DFT results

We ran PBE on AgCu2Ge [Pm] (-4.5% uniaxial strain along [010]) and found that its volume is 14.7 Å³ per atom.